Computed values

α-cristobalite SiO2(101) with single silanols (one OH per surface Si) at 4.9 per nm², reaction O-WCl4* + H2O2 → O-WCl3(OOH)* + HCl (co-reactant's ligand exchange; following O-H* + WCl5 → O-WCl4* + HCl; the grafted W is bonded to one O and one OH of the surface), surface supercell of 1.63 nm²; RPBE//r²SCAN+rVV10 (remark: r2SCAN+rVV10 missed its lab check on barriers; a lower path may exist; the saddle may be that of another motion); energy barrier measured from the adsorbed state 0.70 eV; TS energy vs. separated reactants -0.06 eV; barrier of the reverse reaction, largest rise from a local minimum to a saddle point 0.41 eV; maximum uphill energy along the full pathway through desorption, from any state to any later one 0.70 eV
polar orthorhombic hafnium(IV) oxide (Pca21), pair made of Sc substituting for Hf and C substituting for O, charge +2, at a 3-fold site of O, C1 symmetry, local vibrational mode: the 2nd highest of 2, an asymmetric O-C-O stretch; HSE06 at r²SCAN's lattice (remark: its lab check passed, but had no case like this); harm. freq. 962 cm-1